Simulation summary

Within LDA on r2SCAN+rVV10 geometries, an isolated slab with 6 metal-atom layers built from bulk ferroelectric Pca21 Hf$_{0.5}$Zr$_{0.5}$O$_{2}$ in the (100) orientation (polar axis c, Hf and Zr in alternate planes, 1×2 cell, bare, doped with 1 Ti for Hf per 51 Å² cell, dopants in the middle layers) (remark: not checked against measurements; the doped film is only metastable; its sign can depend on which middle layer the dopants took) is found to have a Δ(ΔE$_{vac}$) on doping (higher minus lower vacuum-level face of the undoped film) of -0.01 eV. Within GGA-PBEsol, H diffusion in bulk Ru (remark: the same calculation in r2SCAN missed its lab check) is found to have an energy of substitutional H relative to the lowest-energy H configuration there of 2.60 eV and an excess energy of H on an interstitial site over the most favorable H configuration there of 0.00 eV. Within transition-state theory on HSE06-D3(BJ)//r2SCAN+rVV10, the reaction O-H* + Ru(tmm)(CO)3 → O-Ru(CO)3(tmm·H)* (Ru(tmm)(CO)3 = tricarbonyl(trimethylenemethane)ruthenium) at a full inhibitor layer of ethanol (bound by EtOH + OH* → C2H5O* + H2O; 5.4 per nm²) on OH-terminated amorphous Al$_{2}$O$_{3}$ (7.2 OH nm⁻²) (1.11 nm² periodic slab, gas held at 10 Pa) (remark: not checked against measurements; from a constrained structure, not a true saddle; one patch of a glass that a learned potential made; the slab has a lower form; with estimated vibrations) is found to have a log10 k$_{fwd}$ (k$_{fwd}$ in s⁻¹, adsorbed reactant) at 250 °C of -32.9. Cl_i in a-Ga-Zn-O (Ga:Zn = 5:1) (site where it sits as a chloride ion in charge state -1, Cl bonded to two Ga atoms at 2.28 and 2.60 Å, E$_{F}$ at the CBM, relative to ½Cl$_{2}$) was studied in DD-PBE0 (remark: a learned potential made the glass; not checked against measurements; one site in one model), where its E$_{f}$ (q = -1) equals -1.67 eV.